Relaxed structures from a DFT study of these cases:
- an O vacancy with added H near the interface of amorphous SiO2 on β-Ga2O3(-201)
- an O vacancy near the interface of amorphous SiO2 on β-Ga2O3(-201)

They can include metastable forms and reference structures, such as a clean host or a free molecule. Learned potentials proposed many of the starting structures, and made any amorphous part.

A periodic cell (Ga60HO155Si33, charge +3), relaxed in HSE06:
249
Lattice="10.5862 0 0 0.3246 10.5813 0 0 0 27.0751" pbc="T T T"
Ga 8.027 0.57 0.328
Ga 4.11 6.838 0.335
Ga 10.303 2.879 0.589
Ga 1.778 4.761 0.647
O 9.801 1.107 0.811
O 3.527 5.162 0.859
O 5.832 7.157 0.936
O 8.075 9.381 0.87
O 9 6.505 0.987
O 1.442 3.046 1.136
O 2.065 0.328 1.211
O 10.777 8.877 1.227
Ga 6.41 8.821 1.285
O 6.972 1.614 1.366
O 4.122 2.367 1.445
O 6.32 4.476 1.438
O 3.049 8 1.385
O 9.114 3.838 1.546
O 5.158 10.084 1.492
O 0.869 5.965 1.67
Ga 4.577 4.075 2.149
Ga 0.187 0.079 2.228
Ga 5.338 1.188 2.247
Ga 7.481 3.214 2.208
Ga 9.068 8.46 2.236
Ga 6.606 6.089 2.329
Ga 2.496 2.092 2.394
Ga 1.487 7.544 2.399
Ga 3.542 9.602 2.386
Ga 9.724 5.452 2.471
O 7.238 8.006 2.96
O 9.564 10.05 3.22
O 0.811 1.512 3.298
O 1.734 9.303 3.307
O 3.511 0.732 3.433
O 5.816 2.849 3.353
O 3.043 3.653 3.43
O 7.998 5.335 3.423
O 5.125 5.636 3.427
O 10.078 7.284 3.376
O 6.375 0.118 3.624
O 8.536 2.29 3.643
O 0.147 4.386 3.721
O 4.56 8.539 3.667
O 2.342 6.533 3.772
Ga 8.069 0.591 4.095
Ga 10.249 2.68 4.141
Ga 1.865 4.811 4.17
Ga 4.069 6.87 4.213
Ga 6.224 9.048 4.208
Ga 5.687 3.022 5.106
Ga 7.825 5.217 5.249
Ga 9.996 7.292 5.232
Ga 1.607 9.392 5.181
Ga 3.459 0.921 5.263
O 7.309 3.548 5.848
O 1.074 7.756 5.838
O 3.269 9.829 5.833
O 5.136 1.418 5.869
O 9.505 5.638 5.876
O 7.973 0.663 5.99
O 10.158 2.778 6.039
O 6.652 6.394 6.042
O 8.806 8.479 5.984
O 0.459 10.572 6.016
O 2.309 2.112 6.068
O 1.75 4.89 6.065
O 3.905 6.981 6.08
O 6.081 9.145 6.053
O 4.674 4.055 6.329
Ga 6.183 0.29 7.036
Ga 0.766 1.504 7.04
Ga 8.41 2.407 6.971
Ga 2.124 6.665 7.044
Ga 9.473 9.996 6.988
Ga 2.84 3.644 7.107
Ga 10.544 4.537 7.073
Ga 5.117 5.873 7.107
Ga 7.288 7.913 7.059
Ga 4.277 8.82 7.103
Ga 5.537 3.144 7.92
O 6.818 1.879 8.005
O 9.553 1.187 8.058
O 1.148 3.303 8.146
O 8.995 3.918 8.103
O 3.317 5.401 8.088
O 0.589 6.068 8.101
O 5.492 7.574 8.091
O 2.737 8.193 8.088
O 7.676 9.658 8.063
O 4.924 10.365 8.091
O 1.763 0.491 8.345
O 8.309 6.839 8.297
O 10.459 8.953 8.283
O 3.88 2.635 8.422
O 6.129 4.797 8.398
Ga 7.866 5.147 8.833
Ga 10.007 7.266 8.827
Ga 1.574 9.387 8.843
Ga 3.459 0.931 8.989
Ga 9.418 1.303 9.88
Ga 3.16 5.506 9.91
Ga 5.322 7.686 9.937
Ga 7.476 9.776 9.913
Ga 1.112 3.352 10.006
O 9.164 10.256 10.446
O 4.824 5.989 10.481
O 7.033 8.069 10.456
O 0.444 1.768 10.601
O 2.752 3.871 10.682
O 7.898 5.211 10.71
O 2.111 6.78 10.722
O 9.893 7.29 10.71
O 4.239 8.922 10.682
O 1.36 9.419 10.698
O 6 0.339 10.767
O 3.153 1.12 10.809
H 6.721 3.87 10.799
O 10.563 4.58 10.858
O 8.379 2.298 11.228
O 6.065 3.526 11.424
Ga 0.622 6.199 11.647
Ga 8.03 6.984 11.639
Ga 10.255 9.146 11.599
Ga 2.752 8.359 11.723
Ga 9.02 4.146 11.792
Ga 1.507 0.64 11.888
Ga 6.465 1.693 11.935
Ga 4.666 10.441 11.932
Ga 5.362 5.173 12.038
Ga 3.463 2.795 12.17
O 8.702 8.607 12.502
O 10.403 0.146 12.649
O 4.788 1.614 12.727
O 6.389 6.476 12.712
O 2.977 9.973 12.704
O 0.764 7.848 12.84
Ga 9.176 1.421 12.856
O 3.731 7.223 12.947
O 1.867 2.279 12.983
O 1.409 5.168 13.034
O 4.082 4.415 13.113
O 8.873 5.864 13.054
O 5.751 9.407 13.187
O 7.52 0.777 13.32
O 9.649 3.147 13.299
Ga 7.531 9.505 13.537
Ga 0.811 3.565 13.764
Ga 2.994 5.804 13.779
Ga 5.409 7.698 13.774
Si 8.425 6.563 14.512
Si 0.585 7.883 14.464
O 7.394 7.841 14.578
O 0.872 9.376 14.967
O 1.704 6.818 15.052
O 9.817 7.223 15.053
O 4.711 7.295 15.395
O 0.733 4.201 15.476
O 7.88 5.331 15.498
O 9.237 0.404 15.656
O 7.655 2.612 15.779
O 3.111 5.164 15.914
Si 1.47 5.494 16.039
Si 0.485 10.449 16.109
O 5.596 4.152 16.226
O 1.117 1.171 16.308
Si 7.205 4.087 16.253
Si 8.087 1.197 16.489
O 3.247 2.768 16.601
Si 4.068 4.131 16.783
Si 4.729 8.068 16.775
O 6.809 0.313 16.912
O 3.801 9.415 16.867
O 6.265 8.472 17.158
Si 2.047 1.994 17.38
O 0.799 6.031 17.361
O 0.48 9.582 17.447
O 8.849 1.657 17.832
O 7.771 4.113 17.934
O 4.094 7.165 17.978
Si 6.655 9.768 18.03
O 2.853 1.016 18.345
O 1.192 2.981 18.347
O 4.14 4.603 18.327
Si 3.702 10.088 18.355
O 9.011 6.282 18.632
O 6.285 6.133 18.736
Si 10.646 6.307 18.769
O 5.272 10.124 18.843
Si 8.312 2.72 18.883
Si 4.662 6.024 18.946
Si 0.898 9.241 18.97
O 7.907 9.504 19.025
Si 7.693 5.491 19.051
O 2.497 9.356 19.182
O 0.502 7.723 19.313
O 6.931 2.281 19.555
Si 0.551 3.539 19.738
O 0.552 5.149 19.746
O 9.564 3.109 19.769
O 10.462 10.176 19.82
Si 8.924 9.834 20.261
O 7.688 4.845 20.494
O 4.216 6.194 20.463
O 8.018 0.529 21.038
Si 6.82 1.588 21.055
O 1.251 3.098 21.089
O 5.385 0.908 21.239
O 9.036 8.602 21.293
O 3.236 10.317 21.698
Si 7.158 4.37 21.988
Si 4.281 5.677 22.015
Si 4.04 0.854 22.144
O 3.444 2.337 22.124
O 7.204 2.761 22.085
O 5.613 4.767 22.123
Si 2.247 3.374 22.344
O 2.927 4.84 22.319
O 0.838 8.825 22.509
Si 9.784 8.695 22.742
Si 2.116 9.805 22.816
O 8.182 5.031 23.017
O 4.455 6.91 23.022
O 1.154 0.611 23.311
O 9.238 10.052 23.448
O 9.279 7.387 23.544
O 4.498 0.547 23.656
O 1.417 3.124 23.73
O 3.037 9.218 23.999
Si 8.239 6.255 24.086
O 6.715 6.68 24.299
Si 0.873 1.747 24.397
Si 5.207 7.223 24.446
Si 4.366 9.934 24.628
O 9.879 1.63 24.726
O 5.494 8.809 24.686
Si 8.972 0.258 24.854
O 8.76 5.739 25.507
O 7.653 0.708 25.631
O 4.276 6.696 25.628
O 1.597 1.454 25.832
O 9.926 9.705 25.856
O 4.043 10.539 26.093
O 0.23 7.226 26.252
O 1.797 9.383 26.312
Si 2.224 0.189 26.647
Si 0.364 8.775 26.645
O 0.156 4.62 26.669
Si 9.801 6.018 26.689

A periodic cell (Ga60HO155Si33, charge +2, net moment 1 μB), relaxed in HSE06:
249
Lattice="10.5862 0 0 0.3246 10.5813 0 0 0 27.0751" pbc="T T T"
Ga 4.113 6.84 0.342
Ga 8.016 0.59 0.351
Ga 10.293 2.882 0.603
Ga 1.783 4.759 0.649
O 9.803 1.104 0.799
O 3.532 5.16 0.831
O 5.847 7.172 0.9
O 8.074 9.392 0.862
O 8.992 6.504 0.975
O 1.447 3.033 1.097
O 2.066 0.328 1.201
O 10.771 8.881 1.22
Ga 6.406 8.837 1.289
O 6.965 1.633 1.383
O 6.32 4.47 1.434
O 3.047 8.007 1.377
O 4.134 2.374 1.453
O 9.101 3.844 1.538
O 5.159 10.102 1.49
O 0.861 5.977 1.644
Ga 0.184 0.084 2.235
Ga 4.584 4.08 2.179
Ga 9.061 8.475 2.243
Ga 5.339 1.207 2.29
Ga 7.47 3.228 2.253
Ga 6.614 6.095 2.3
Ga 2.497 2.1 2.382
Ga 1.483 7.547 2.395
Ga 3.547 9.61 2.384
Ga 9.721 5.454 2.463
O 7.239 8.006 2.944
O 9.558 10.061 3.219
O 0.813 1.524 3.28
O 1.729 9.31 3.296
O 3.508 0.735 3.425
O 5.813 2.864 3.414
O 3.01 3.674 3.38
O 7.998 5.328 3.405
O 5.107 5.674 3.355
O 10.077 7.288 3.364
O 6.389 0.105 3.605
O 8.555 2.284 3.628
O 4.564 8.543 3.649
O 0.149 4.388 3.698
O 2.334 6.537 3.759
Ga 8.063 0.604 4.113
Ga 10.255 2.686 4.148
Ga 1.863 4.816 4.179
Ga 4.064 6.873 4.199
Ga 6.227 9.044 4.205
Ga 5.659 3.047 5.21
Ga 7.844 5.2 5.238
Ga 9.995 7.294 5.227
Ga 1.599 9.399 5.175
Ga 3.469 0.914 5.259
O 7.336 3.54 5.83
O 1.075 7.759 5.829
O 3.264 9.824 5.82
O 5.141 1.39 5.85
O 9.518 5.639 5.869
O 0.127 0.003 5.987
O 7.959 0.682 5.998
O 10.159 2.787 6.033
O 6.661 6.399 5.976
O 8.803 8.49 5.953
O 6.08 9.149 6.036
O 2.317 2.109 6.055
O 4.515 4.207 6.068
O 1.725 4.893 6.057
O 3.905 7.007 6.056
Ga 0.763 1.524 7.027
Ga 8.382 2.43 6.997
Ga 2.941 3.64 7.043
Ga 5.127 5.778 7
Ga 2.134 6.652 7.017
Ga 7.283 7.907 7.025
Ga 9.465 10.009 6.974
Ga 6.163 0.318 7.055
Ga 10.57 4.527 7.069
Ga 4.289 8.787 7.057
O 9.572 1.182 8.031
O 3.326 5.385 8.042
O 5.516 7.539 8.019
O 7.678 9.649 8.041
O 6.847 1.84 8.076
O 1.175 3.295 8.135
O 9.013 3.928 8.111
O 0.613 6.061 8.115
O 2.755 8.168 8.085
O 4.918 10.328 8.09
O 10.465 8.939 8.247
O 1.755 0.472 8.31
O 6.161 4.748 8.271
O 8.319 6.837 8.266
O 3.944 2.602 8.369
Ga 5.66 3.051 8.742
Ga 7.862 5.157 8.824
Ga 10.012 7.26 8.81
Ga 1.577 9.367 8.81
Ga 3.437 0.914 8.941
Ga 3.126 5.501 9.839
Ga 5.35 7.705 9.833
Ga 9.448 1.276 9.857
Ga 7.512 9.76 9.893
Ga 1.066 3.357 9.996
O 4.826 5.991 10.366
O 7.048 8.052 10.421
O 9.212 10.207 10.408
O 0.489 1.73 10.578
O 5.86 3.242 10.645
O 2.73 3.879 10.645
H 6.51 3.973 10.722
O 7.805 5.204 10.712
O 9.906 7.268 10.699
O 4.281 8.881 10.682
O 1.388 9.38 10.67
O 6.045 0.287 10.792
O 3.194 1.093 10.777
O 2.125 6.74 10.76
O 10.505 4.542 10.91
O 8.412 2.243 11.195
Ga 8.038 6.969 11.612
Ga 10.277 9.127 11.585
Ga 0.603 6.153 11.655
Ga 2.775 8.344 11.671
Ga 8.906 4.111 11.85
Ga 1.546 0.63 11.874
Ga 6.516 1.761 11.851
Ga 4.726 10.441 11.905
Ga 3.517 2.802 12.09
Ga 5.073 5.592 12.099
O 8.718 8.585 12.496
O 10.441 0.12 12.632
O 4.846 1.65 12.673
O 6.434 6.536 12.739
O 3.022 9.93 12.676
Ga 9.195 1.397 12.844
O 0.794 7.828 12.845
O 3.853 7.076 12.901
O 1.937 2.263 12.956
O 4.114 4.404 13.085
O 1.422 5.149 13.054
O 8.899 5.89 13.063
O 5.769 9.433 13.226
O 7.556 0.767 13.347
O 9.69 3.096 13.331
Ga 7.57 9.535 13.512
Ga 0.84 3.519 13.741
Ga 2.98 5.762 13.839
Ga 5.507 7.748 13.865
Si 8.444 6.577 14.509
Si 0.598 7.883 14.46
O 7.416 7.86 14.622
O 0.897 9.371 14.976
O 1.716 6.814 15.065
O 9.835 7.231 15.071
O 4.661 7.349 15.408
O 0.763 4.177 15.476
O 7.893 5.345 15.507
O 9.248 0.383 15.692
O 7.665 2.61 15.788
O 3.12 5.16 15.916
Si 1.464 5.481 16.042
Si 0.499 10.438 16.118
Si 7.215 4.089 16.23
O 5.604 4.155 16.227
O 1.129 1.163 16.328
Si 8.091 1.193 16.489
O 3.257 2.763 16.622
Si 4.08 4.126 16.784
Si 4.698 8.098 16.801
O 6.803 0.326 16.928
O 3.777 9.445 16.906
O 6.237 8.491 17.178
Si 2.043 2.002 17.395
O 0.801 6.023 17.368
O 0.507 9.567 17.456
O 8.842 1.656 17.843
O 7.771 4.12 17.932
O 4.074 7.175 17.992
Si 6.645 9.787 18.041
O 1.181 2.997 18.349
O 4.144 4.609 18.326
O 2.836 1.039 18.39
Si 3.693 10.114 18.395
O 9.008 6.293 18.629
O 6.282 6.146 18.723
Si 10.642 6.311 18.77
Si 8.302 2.728 18.879
Si 4.661 6.03 18.944
O 5.267 10.15 18.866
Si 7.688 5.497 19.038
Si 0.901 9.24 18.983
O 7.896 9.509 19.035
O 2.496 9.366 19.22
O 0.506 7.721 19.323
O 6.921 2.297 19.56
Si 0.538 3.546 19.741
O 9.551 3.117 19.772
O 0.538 5.156 19.755
O 10.458 10.178 19.819
Si 8.92 9.844 20.263
O 7.677 4.862 20.487
O 4.222 6.195 20.462
O 8.024 0.547 21.032
Si 6.824 1.603 21.059
O 1.239 3.106 21.092
O 5.395 0.918 21.258
O 9.03 8.617 21.299
O 3.245 10.328 21.695
Si 7.161 4.386 21.985
Si 4.282 5.681 22.015
Si 4.039 0.871 22.148
O 3.444 2.353 22.101
O 7.215 2.777 22.085
O 5.611 4.767 22.127
Si 2.242 3.382 22.341
O 2.923 4.849 22.313
O 0.835 8.841 22.503
Si 9.779 8.715 22.749
Si 2.114 9.82 22.808
O 8.188 5.053 23.004
O 4.456 6.915 23.015
O 1.15 0.631 23.281
O 9.233 10.074 23.447
O 9.277 7.405 23.545
O 4.475 0.582 23.669
O 1.424 3.131 23.73
O 3.033 9.233 23.99
Si 8.242 6.267 24.088
O 6.715 6.685 24.294
Si 0.882 1.748 24.395
Si 5.211 7.24 24.439
O 5.507 8.831 24.629
Si 4.366 9.943 24.622
O 9.891 1.634 24.728
Si 8.975 0.267 24.866
O 8.765 5.741 25.499
O 7.661 0.723 25.642
O 4.275 6.739 25.622
O 1.629 1.437 25.805
O 9.931 9.698 25.838
O 4.053 10.513 26.099
O 0.225 7.229 26.24
O 1.794 9.379 26.302
Si 2.231 0.176 26.647
Si 0.361 8.774 26.644
O 0.155 4.62 26.661
Si 9.806 6.015 26.691

A periodic cell (Ga60O155Si33, charge +2), relaxed in r2SCAN:
248
Lattice="10.5862 0 0 0.3246 10.5813 0 0 0 27.0751" pbc="T T T"
Ga 8.005 0.608 0.363
Ga 4.097 6.853 0.355
Ga 10.286 2.893 0.611
Ga 1.777 4.771 0.675
O 9.798 1.112 0.819
O 3.525 5.174 0.871
O 5.837 7.185 0.905
O 8.065 9.406 0.877
O 8.975 6.517 1
O 1.436 3.045 1.131
O 2.065 0.348 1.221
O 10.76 8.896 1.242
Ga 6.391 8.854 1.298
O 6.959 1.647 1.409
O 6.312 4.485 1.448
O 3.032 8.022 1.393
O 4.127 2.391 1.47
O 5.146 10.122 1.501
O 9.094 3.852 1.561
O 0.851 5.986 1.674
Ga 4.577 4.096 2.209
Ga 0.17 0.097 2.26
Ga 5.33 1.222 2.316
Ga 7.461 3.247 2.283
Ga 6.606 6.114 2.313
Ga 9.047 8.487 2.259
Ga 2.489 2.109 2.405
Ga 1.469 7.562 2.418
Ga 3.536 9.624 2.401
Ga 9.71 5.464 2.489
O 7.226 8.013 2.964
O 0.805 1.531 3.32
O 1.713 9.329 3.316
O 9.543 10.072 3.255
O 3.507 0.75 3.446
O 5.802 2.883 3.443
O 3.005 3.68 3.416
O 7.982 5.327 3.43
O 5.104 5.688 3.384
O 10.06 7.299 3.386
O 6.371 0.12 3.633
O 8.535 2.303 3.665
O 10.719 4.405 3.731
O 4.547 8.559 3.669
O 2.321 6.557 3.788
Ga 8.044 0.621 4.147
Ga 10.242 2.699 4.175
Ga 1.854 4.831 4.201
Ga 4.056 6.886 4.228
Ga 6.214 9.053 4.23
Ga 5.627 3.08 5.24
Ga 9.962 7.314 5.247
Ga 1.565 9.428 5.195
Ga 3.45 0.936 5.281
Ga 7.806 5.219 5.263
O 3.229 9.852 5.846
O 5.12 1.421 5.885
O 7.302 3.564 5.883
O 9.479 5.661 5.904
O 1.037 7.789 5.857
O 0.085 0.034 6.013
O 7.914 0.716 6.043
O 6.618 6.41 6.011
O 8.761 8.507 5.977
O 2.296 2.136 6.069
O 10.12 2.813 6.064
O 4.48 4.252 6.073
O 1.697 4.918 6.077
O 3.876 7.039 6.082
O 6.048 9.171 6.061
Ga 0.737 1.555 7.047
Ga 8.339 2.456 7.046
Ga 2.106 6.675 7.033
Ga 9.424 10.03 6.999
Ga 6.131 0.358 7.097
Ga 2.93 3.666 7.067
Ga 10.542 4.547 7.079
Ga 5.086 5.797 7.056
Ga 7.234 7.921 7.056
Ga 4.26 8.805 7.074
O 9.529 1.213 8.071
O 1.148 3.307 8.126
O 3.299 5.414 8.06
O 0.578 6.079 8.13
O 5.482 7.565 8.06
O 2.716 8.196 8.104
O 7.653 9.664 8.059
O 4.89 10.35 8.103
O 6.824 1.87 8.189
O 8.991 3.937 8.178
O 1.717 0.511 8.344
O 6.112 4.751 8.342
O 8.263 6.838 8.306
O 10.414 8.973 8.283
O 3.942 2.628 8.389
Ga 9.968 7.276 8.805
Ga 1.541 9.396 8.826
Ga 5.632 3.073 8.918
Ga 7.813 5.154 8.867
Ga 3.417 0.94 8.95
Ga 9.363 1.345 9.886
Ga 3.103 5.556 9.87
Ga 5.278 7.744 9.889
Ga 7.469 9.769 9.899
Ga 1.038 3.398 9.973
O 4.78 6.046 10.397
O 6.995 8.079 10.455
O 9.132 10.297 10.475
O 0.381 1.822 10.624
O 2.68 3.918 10.608
O 4.19 8.974 10.641
O 5.961 0.306 10.725
O 2.06 6.813 10.706
O 9.824 7.31 10.69
O 1.322 9.459 10.684
O 3.159 1.173 10.779
O 5.675 3.268 10.834
O 10.443 4.62 10.803
O 7.707 5.186 10.784
O 8.287 2.331 11.287
Ga 5.652 5.013 11.638
Ga 0.548 6.221 11.601
Ga 10.238 9.184 11.612
Ga 7.991 7.015 11.651
Ga 2.707 8.412 11.689
Ga 6.439 1.715 11.81
Ga 8.96 4.158 11.818
Ga 1.504 0.706 11.886
Ga 4.675 10.431 11.942
Ga 3.575 2.791 11.987
O 8.695 8.618 12.506
O 6.375 6.385 12.639
O 10.408 0.173 12.674
O 4.833 1.588 12.738
O 2.961 10.017 12.686
O 4.249 4.421 12.847
O 0.755 7.85 12.804
Ga 9.141 1.416 12.901
O 1.96 2.311 12.916
O 1.404 5.136 12.916
O 3.7 7.307 12.9
O 8.909 5.857 13.032
O 5.741 9.343 13.16
O 7.492 0.759 13.329
O 9.672 3.143 13.299
Ga 3.065 5.726 13.397
Ga 7.508 9.5 13.544
Ga 0.862 3.533 13.711
Ga 5.413 7.602 13.702
Si 0.656 7.836 14.439
Si 8.476 6.544 14.508
O 7.406 7.783 14.541
O 1.781 6.752 14.953
O 9.866 7.215 15.038
O 0.958 9.328 14.954
O 0.854 4.161 15.421
O 4.77 7.242 15.355
O 7.953 5.299 15.492
O 9.301 0.371 15.623
O 7.728 2.583 15.76
O 3.199 5.144 16.032
Si 1.592 5.467 15.981
Si 0.558 10.421 16.069
O 1.187 1.153 16.244
Si 7.268 4.056 16.241
O 5.665 4.118 16.25
Si 8.143 1.155 16.457
O 3.352 2.706 16.623
Si 4.779 8.009 16.733
Si 4.139 4.092 16.832
O 3.846 9.36 16.846
O 6.859 0.27 16.869
O 6.314 8.427 17.139
Si 2.105 1.955 17.344
O 0.84 6.021 17.275
O 0.553 9.591 17.435
O 8.891 1.599 17.822
O 7.836 4.078 17.925
O 4.151 7.106 17.946
Si 6.704 9.731 17.998
O 2.849 0.947 18.335
O 1.234 2.945 18.301
Si 3.746 10.034 18.334
O 4.247 4.531 18.395
O 9.063 6.259 18.582
O 6.349 6.122 18.742
Si 10.703 6.278 18.69
O 5.322 10.103 18.816
Si 8.358 2.677 18.863
Si 4.724 5.994 18.947
Si 7.757 5.466 19.035
Si 0.957 9.209 18.953
O 7.963 9.483 18.998
O 2.561 9.281 19.181
O 0.537 7.692 19.27
O 6.962 2.265 19.535
Si 0.599 3.508 19.693
O 0.604 5.118 19.677
O 9.612 3.066 19.752
O 10.524 10.142 19.819
Si 8.975 9.818 20.241
O 7.764 4.834 20.489
O 4.259 6.222 20.456
O 8.07 0.526 21.004
Si 6.856 1.572 21.037
O 1.3 3.078 21.052
O 5.425 0.878 21.24
O 9.054 8.599 21.295
O 3.253 10.306 21.698
Si 7.2 4.365 21.973
Si 4.313 5.68 21.999
Si 4.07 0.836 22.141
O 3.487 2.326 22.115
O 7.236 2.751 22.068
O 5.652 4.771 22.094
Si 2.28 3.362 22.319
O 2.96 4.83 22.287
O 0.84 8.825 22.526
Si 9.779 8.709 22.757
Si 2.125 9.803 22.821
O 8.205 5.028 23.024
O 4.46 6.901 23.026
O 1.164 0.615 23.304
O 9.23 10.075 23.451
O 9.261 7.406 23.563
O 4.516 0.537 23.661
O 1.439 3.124 23.703
O 3.045 9.214 24.006
Si 8.236 6.252 24.099
O 6.702 6.647 24.31
Si 0.89 1.754 24.394
Si 5.201 7.214 24.461
Si 4.377 9.927 24.641
O 9.894 1.643 24.728
O 5.509 8.801 24.689
Si 8.973 0.276 24.871
O 8.759 5.74 25.52
O 4.248 6.707 25.636
O 7.659 0.739 25.652
O 1.626 1.463 25.823
O 9.924 9.706 25.85
O 4.054 10.53 26.106
O 0.222 7.237 26.266
O 1.792 9.397 26.32
Si 2.232 0.198 26.661
O 0.15 4.629 26.683
Si 9.795 6.027 26.711
Si 0.358 8.788 26.661
